Calculated properties

Crystal & Space group & System & Theory & Remark & Result & measured \\
\hline
CCa2F2N2 & P-3m1 & - & HSE06 & without LO-TO splitting & highest zone-center phonon 2182 cm-1 & - \\
BeCO3 & Cc & - & r2SCAN+rVV10 & - & volume 10.4 Å³/atom & - \\
Rb2AuBi & Cmcm & - & r2SCAN+rVV10 & - & density 6.28 g/cm³; energy above competing phases -31 meV/atom; cohesive energy 2.49 eV/atom & - \\
zinc niobium chloride ZnNbCl7 & P1 & - & r2SCAN+D4 & - & density 2.89 g/cm³ & - \\
HfSSe2 & P2_1/m & - & a calculation of effective masses (r2SCAN on HSE06+D3's structure, without spin-orbit coupling) & - & mean hole mass 1.02 mₑ; density-of-states mass of the electrons 1.32 mₑ; electron mass in the lightest direction 0.10 mₑ; electron mass in the heaviest direction 6.01 mₑ; electrons' distance to the next band at their edge 0.35 eV; density-of-states mass of the holes 2.78 mₑ & - \\
2H-SnS2 & P-3m1 & temperature: 600, carriers: electrons, doping: 20 & phonons at Γ and the response to a field (r2SCAN+rVV10) & - & static permittivity, as AMSET was given it 13.1; polar phonon's effective energy 39 meV & - \\
sodium gallium aluminum fluoride Na3GaAl2F12 & C2 & - & r2SCAN & - & electronic permittivity 1.78; lowest optical vibration 57 cm⁻¹; highest vibration at Γ, with the longitudinal shift 766 cm⁻¹; polar coupling factor 1/ε∞ − 1/ε0 0.416 & - \\
CoGe & Pnma & - & r2SCAN & - & formation energy -0.10 eV/atom & - \\
Na2O4S & C2 & - & HSE06, of the electrons alone, at long wavelengths & - & refractive index 1.427; birefringence 0.013 & Na2O4S (orthorhombic): refractive index 1.477 (at 589 nm, single listed value); Na2O4S (thenardite, Fddd): size of the birefringence 0.015 (single crystal, at 589 nm) \\
LaO6TeTl & P312 & - & HSE06 & - & calculated least direct gap 3.79 eV & - \\
MgHfZr intermetallic & P4/nmm & - & r2SCAN & - & volume 22.6 Å³/atom & - \\
SrAuGe3 & I4mm & - & r2SCAN & - & magnetic moment 0.00 μB/atom & - \\